## clean Mo(110) surface, reaction HBpin → B(pin)* + H* (HBpin = pinacolborane), 1.12 nm² supercell
r2SCAN+rVV10 results
dTS(B–H) of the bond cleaved in the reaction: 1.71 Å
lower bound for the imaginary normal-mode frequency of the first-order saddle point: 586 1/cm
zero-point correction to the TS energy referenced to the separated reactants: -0.16 eV